diamond cubic Si in Fd-3m, no. 227, interstitial oxygen next to a lattice vacancy, charge +1, spin 1/2, about C2v symmetry, nucleus: Si with 4 Si at 2.35 to 2.37 Å, 3.63 Å from the atom with the most spin, mean of 4 alike by r²SCAN on HSE06 geometries (remark: the isotropic part lacks core polarization) => A_iso(²⁹Si) -19.8 MHz, ²⁹Si anisotropic hyperfine parameter b (with A∥ = a + 2b) -1.85 MHz